The reaction MoO2Cl2 → MoO2Cl* + Cl* at a full inhibitor layer of acetylacetone (enol) (bound by Hacac → C5H7O2* + ½ H2; 3.4 per nm²) on TiN(100) (clean surface) (in-plane cell area 1.78 nm², pressure of the gas 10 Pa) was studied in transition-state theory on rev-vdW-DF2//r²SCAN+rVV10 (remark: not checked against measurements; the adsorbed precursor is ionized, so this holds only at about one per cell; the product can fall back, so it assumes a further step that takes 1 s; with estimated vibrations), where its log10 of the net rate per site in s⁻¹ at 250 °C, for this reaction in the absence of competing ones equals -9.2, its log10 of the net rate per site in s⁻¹ at 400 °C, for this reaction in the absence of competing ones equals -10.2 and its log10 of the net rate per site in s⁻¹ at 550 °C, for this reaction in the absence of competing ones equals -10.9. CH4(ads) → CH3(ads) + H(ads) on the Rh(111) surface was studied in optB88-vdW//rev-vdW-DF2 (remark: not checked against measurements), where its ΔE of reaction with adsorbates at infinite separation equals 0.15 eV. gaseous BH(OH)⁻ (anion of: hydrido(hydroxo)boron) was studied in ωB97M-V//ωB97X-D3(BJ), where its 2S+1 (ground state) equals 1. Within PBEsol, the band of the O-H stretch of hydrogen-bonded OH bonded to two Hf (the higher in wavenumber of 2 such; one mode per cell) on HfO2 (amorphous, surface OH: 6.7 nm⁻²) (cell area 1.2 nm²) (remark: one small patch, and a learned potential made the glass) is found to have a mean bond distance of the stretching bonds of 0.994 angstrom. Within r²SCAN, a Ga atom (bonded to 6 O; 2.51 Å from the defect) at interstitial H (charge +1; as a hydroxyl; nearest metals Ga at 2.4 Å, Ga at 2.5 Å, Ga at 2.6 Å, Ga at 2.6 Å and In at 2.7 Å) in amorphous indium gallium zinc oxide with an atomic ratio of In:Ga:Zn = 1:4:1 (remark: such values missed their lab check; a learned potential made the glass) is found to have a nuclear quadrupole coupling constant C_Q of ⁷¹Ga of -11.9 MHz and an electric field gradient asymmetry parameter of 0.64. cation-anion co-doped bulk GaN in the graphite-like hexagonal phase (sheets held planar, Be replacing 4.17% of cations and O replacing 4.17% of anions) (no applied stress, one SQS realization with cell contents Ga46Be2N46O2) was studied in LDA (remark: not checked against measurements), where its energy relative to the wurtzite phase equals 461.5 meV per formula unit. a single gas-phase pair of neutral N and Xe atoms (state: lowest found, energy reference: free atoms) was studied in scalar-relativistic CCSD(T) (remark: not checked against measurements), where its interaction energy at a separation of 0.2 Å equals 7029.5 eV, its interaction energy at a separation of 0.25 Å equals 4343.1 eV, its interaction energy at a separation of 0.3 Å equals 2864.5 eV, its interaction energy at a separation of 0.35 Å equals 1999.5 eV, its interaction energy at a separation of 0.4 Å equals 1448.3 eV and its interaction energy at a separation of 0.45 Å equals 1065.8 eV. Within transition-state theory on optB88-vdW//r²SCAN+rVV10, Si2H6 adsorbed on Si(100)-(2×1):H with one H per dimer atom (1.18 nm² supercell) (remark: not checked against measurements) is found to have a log10 of the rate coefficient for molecular desorption in s⁻¹ at 150 °C of 11.4, a log10 of the rate coefficient for molecular desorption in s⁻¹ at 250 °C of 12.2, a log10 of the rate coefficient for molecular desorption in s⁻¹ at 350 °C of 12.7 and a log10 of the rate coefficient for molecular desorption in s⁻¹ at 450 °C of 13.1. Within RPBE ΔSCF on r²SCAN+rVV10 geometries, a surface Ru atom (bonded to 9 Ru, and to S of the adsorbate; level with the adsorbate-free surface's top heavy atom; one of 2 alike) beside intact adsorbed HexSH on bare Ru(0001) surface (adsorbed at an areal density of 0.99/nm²) (remark: its lab check passed, but had no case like this; at best metastable, as a reacted form is lower) is found to have a BE(Ru 3d5/2) relative to the Fermi edge with single-line experimental calibration of 279.76 eV and a Ru 3d5/2 binding energy shift relative to the substrate peak of -0.24 eV. the reaction SiCl3N(C(CH3)(NCH3))(CH3)* → Me-amd* + SiCl3* on Si-terminated MnP-type RhSi(011) (axes b < a < c) (Me-amd: N,N'-dimethylacetamidinate) was studied in harmonic transition-state theory on optB88-vdW//rev-vdW-DF2 (remark: the same calculation in rev-vdW-DF2 missed its lab check on barriers; a lower, chelated state may have been missed; a lower path, on which other bonds change too, may exist; only an estimate, as no saddle converged), where its base-10 logarithm of the forward reaction rate constant in s⁻¹ at 200 °C equals -0.3, its base-10 logarithm of the forward reaction rate constant in s⁻¹ at 300 °C equals 2.3 and its base-10 logarithm of the forward reaction rate constant in s⁻¹ at 400 °C equals 4.1. Within rev-vdW-DF2, Cu(CF3C(O)CC(CF3)O)(cod) adsorbed on Cu(111) (cod: 1,5-cyclooctadiene) (remark: this method missed its lab check; some starts fell apart, so it may be short-lived) is found to have an energy of formation from Cu(s), CH4(g), H2O(g), HF(g) and H2(g) of 17.44 eV. Within r²SCAN+rVV10, a substitutional Fe impurity at the Cd site (Fe_Cd) in wurtzite CdS is found to have a Bader charge of the Fe atom in charge state +1 of 1.30 e and a Bader charge of the Fe atom in charge state 0 of 1.11 e. Cd-doped tetragonal (P42/nmc) HfO2 with Cd on 9.38% of cation sites and compensating vacancies on 4.69% of O sites (no applied stress, one SQS realization with cell contents Hf29Cd3O61) was studied in r²SCAN+rVV10 (remark: not checked against measurements; the tetragonal cell is distorted, and is tetragonal only on average), where its mean electronic dielectric constant equals 4.67. Within transition-state theory on ωB97M-V//r²SCAN+rVV10, the reaction O-[C4H12NSi]* + Ru(EtCp)2 → O-Ru(EtCp)* + [C4H12NSi]EtCp (Ru(EtCp)2 = bis(ethylcyclopentadienyl)ruthenium) at a full inhibitor layer of bis(dimethylamino)dimethylsilane (bound by SiMe2(NMe2)2 + H* → SiC4H12N* + C2H7N; 2.0 per nm²), less one molecule per cell, on β-Si3N4(0001) surface terminated with 6.0 OH nm⁻² and 6.0 NH nm⁻² (in-plane cell area 1.50 nm², pressure of the gas 10 Pa) (remark: not checked against measurements; from a constrained structure, not a true saddle; the final products' energy is unknown; the slab has a lower form; with estimated vibrations) is found to have a log10 of the net rate per site in s⁻¹ at 150 °C, for this reaction in the absence of competing ones of -63.1, a log10 of the net rate per site in s⁻¹ at 250 °C, for this reaction in the absence of competing ones of -51.2 and a log10 of the net rate per site in s⁻¹ at 350 °C, for this reaction in the absence of competing ones of -43.1. Within B2GP-PLYP-D3(BJ)//ωB97X-D3(BJ), gaseous GaBr3(py) (name: tribromo(pyridine)gallium) (remark: not checked against measurements) is found to have a vertical IP of 9.75 eV, an adiabatic ionization energy (AIE) of 8.98 eV, an electron affinity (vertical) of 0.76 eV, an adiabatic electron affinity of 1.26 eV and a vertical photodetachment energy of the anion of 1.55 eV. An O atom (bonded to H and C, and to Al of the surface) of intact adsorbed EtOH on a-Al2O3 functionalized with OH at 7.2 groups/nm² (adsorbed at an areal density of 0.90/nm²) was studied in PBEsol ΔSCF on r²SCAN+rVV10 geometries (remark: not checked against measurements; one small patch, and a learned potential made the glass; the surface is metastable, as it has a lower form), where its core-level O 1s binding-energy shift (relative to O bonded to H and C in gaseous EtOH) equals 0.83 eV.